{"formula": "amorphous InGaZnO4 (cooled at 270 K/ps)", "case": "Zn atom (bonded to 4 O; 4.00 Å from the defect) at interstitial H (charge -1; as H on metal; nearest metals Ga at 1.6 Å, Zn at 2.3 Å, Zn at 2.5 Å, In at 3.1 Å and Ga at 3.1 Å)", "xc": "LAK on r2SCAN geometries", "remark": "such values missed their lab check; a learned potential made the glass; usually not the lowest form at this charge", "⁶⁷Zn quadrupole coupling C_Q (eQV_zz/h) [MHz]": -19.5}